Formula; Space group; Theory; Theoretical absorption edge offset above Eg [eV]; Optical absorption edge at 10 μm⁻¹ (direct transitions only) [eV]; Direct absorption coefficient at 589 nm [per μm]; Ideal solar cell efficiency for a 0.5 μm thick absorber with direct absorption only [%]
YCuO3; Pbcm; r2SCAN shifted to the HSE06 gap; 0.33; 3.01; 0.00; 5.3
RbHgSbSe3; P21/c; r2SCAN+rVV10 shifted to the HSE06 gap; 0.54; 2.70; 0.00; 12.2